{"formula": "vacant O site near the interface of amorphous Al2O3 on bixbyite-phase In2O3(001)", "case": "interface 1, depth 5.2 Å into a-Al2O3, 3 aluminum neighbors", "xc": "TASK", "remark": "one site in one model; the defect moves or rebonds away from this site; a nearby site is lower; a lower state of another sort isn't counted; not converged with the cell's size; a lower structure may be missing; the same calculation in HSE06 missed its lab check", "+2/+1 transition level above the VBM of bixbyite In2O3 [eV]": 1.60}